First-principles data

With DD-r2SCANH with spin-orbit coupling, we obtain for YHgInS4 in No. 74 a DD-r²SCANH Eg(min. direct) − Eg(fundamental) of 0.00 eV.